DFT results

AgNbO3 (R3c, No. 161) by r2SCAN => electrons per atom (filled shells, Ag 4d) 9.9, band centre from the valence band top (filled shells, Ag 4d) -1.25 eV, electrons per atom (filled shells, Nb 4d) 2.6, band centre from the valence band top (filled shells, Nb 4d) -4.42 eV, electrons per atom (filled shells, O 2p) 4.9, band centre from the valence band top (filled shells, O 2p) -3.08 eV
YZn3As3 (Ama2, No. 40) by r2SCAN => field gradient Vzz (Y) 1.86 ×10²¹ V/m², field gradient's asymmetry (Y) 0.01
TiRhIrPt (Pmmm) by r2SCAN => interband ε2 (3 eV) 35, interband ε2 (5 eV) 6.8
Ca3Mg2Cu2P4 (P-3m1, No. 164) by r2SCAN => gap slope with pressure -18.5 meV/GPa, theoretical gap slope with log volume 1.28 eV, theoretical least direct gap slope with log volume -0.13 eV, hydrostatic bulk modulus 69.2 GPa
Ca8Al (I4/mmm, No. 139) by r2SCAN => reflectance (450 nm) 54 %, reflectance (550 nm) 71 %, reflectance (633 nm) 73 %, reflectance (650 nm) 74 %
BaInAlTe4 (P4/nbm, No. 125) by r²SCAN+rVV10 => bulk modulus 24 GPa
K2AgCaF6 (P4/mmm, No. 123) by r2SCAN => energy of formation -2.8 eV per atom
Sr5SnSe6 (C2/m, No. 12) by r²SCAN+rVV10 => electron mass (at 7° from [10−1]) 0.42 m_e, electron mass (across that direction) 0.41 m_e
Sc3SbTe2 (Immm, No. 71) by r²SCAN+rVV10 => mean interband ε2 from 800 to 2500 nm 5.1
La2CoNi (P21/m, No. 11) by r2SCAN => quadrupole coupling size (Ni) 9.88 MHz, highest NQR line (Ni) 5.44 MHz
La4Mg5Ge6 (Cmc21, No. 36) by r2SCAN (remark: metallic, and in good metals electrons carry most of the heat) => bulk over shear modulus 1.33, longitudinal sound speed 4.96 km/s, transverse sound speed 3.04 km/s, mean sound speed 3.36 km/s, Debye temperature 343 K, minimum lattice thermal conductivity 0.73 W/(m K)
Sc4NiIr2Zn (R-3m, No. 166) by r2SCAN => theoretical band gap with spin-orbit coupling 0.00 eV
BaSrRh2Ge2 (P4mm, No. 99) by r²SCAN+rVV10 => electrons per atom (filled shells, Ge 4p) 3.2, band centre from the Fermi level (filled shells, Ge 4p) -2.96 eV
Zr3Co2RuGa3 (P-62m, No. 189) by r2SCAN => mean interband ε2 from 800 to 2500 nm 27
LaCu3Zn2 (P6/mmm, No. 191) by r2SCAN => mean Bader charge (La) 1.43 e, mean Bader charge (Cu) -0.40 e, mean Bader charge (Zn) -0.12 e
Ca5Se4S (Immm, No. 71) by r²SCAN+rVV10 => elastic constant (C44) 30.8 GPa, elastic constant (C55) 53.3 GPa, elastic constant (C66) 30.9 GPa